DFT results

[PBEsol ΔSCF on r²SCAN+rVV10 geometries] silanol-terminated SiO2 (α-cristobalite, (101) face) with 4.9 single ≡Si–OH sites per nm², O atom (in a molecule with no bond to the surface; bonded to C; accepting 2 H bonds from O) of intact adsorbed MeCHO, surface coverage 0.61 nm⁻² (remark: its lab check passed, but had no case like this; at best metastable, as a reacted form is lower; less sure, as electrons probably drifted into a level that the hole pulls down): O 1s BE (vs. E_vac of the adsorbate-free surface, one-point calibration to experiment) = 538.95 eV, ΔEB(O 1s) relative to the substrate line = 1.01 eV
[HSE06 ΔSCF on r²SCAN+rVV10 geometries] amorphous Al2O3 with 7.2 OH per nm², surface O atom (bonded to H and 2 Al; donating an H bond to O; 2.5 Å below the adsorbate-free surface's top heavy atom) beside intact adsorbed TiI4, coverage 0.90 per nm² (remark: its lab check passed, but had no case like this; one small patch, and a learned potential made the glass; the surface is metastable, as it has a lower form; partly dissociated, with a bond stretched by over 18%; a bond of the surface opens): O 1s BE (vs. E_vac of the adsorbate-free surface, one-point calibration to experiment) = 537.80 eV, ΔEB(O 1s) relative to the substrate line = 1.81 eV
[PBEsol ΔSCF on r²SCAN+rVV10 geometries] am-HfO2 with a surface OH concentration of 6.7 per nm², surface O atom (bonded to H and 2 Hf; 1.3 Å below the surface's top heavy atom; one of 5 alike) (remark: its lab check passed, but had no case like this; one small patch, and a learned potential made the glass): O 1s BE (vs. E_vac, one-point calibration to experiment) = 536.52 eV, ΔEB(O 1s) relative to the substrate line = 2.01 eV